{"formula": "Mg3ZnAl12", "sg": "P4/mmm", "xc": "r²SCAN", "unscreened free-electron (Drude) plasma energy [eV]": 9.13, "minimum Drude plasma frequency over polarization directions [eV]": 8.64, "lowest plasmon energy ħω_pl [eV]": 14.95, "localised surface plasmon Q factor (−ε1/ε2) for 633 nm light": 1.2, "solar absorptance at zero transmittance [%]": 13, "daylight transmittance of a 10 nm film [%]": 8}
{"formula": "AgCl3RbTl", "sg": "P21/m, No. 11", "xc": "r2SCAN+rVV10", "ΔEf [eV/atom]": -1.34}
{"formula": "CoMnZn", "sg": "P3m1, No. 156", "xc": "r²SCAN", "Fermi-level density of states [per eV per atom]": 0.63}
{"formula": "GaMg2Sn2", "sg": "Cmc21, No. 36", "xc": "r²SCAN", "abs. cross section per particle volume (small sphere in water, 400–700 nm) [μm²/μm³]": 6.5, "abs. cross section per particle volume (small sphere in water, 700–1350 nm) [μm²/μm³]": 1.8}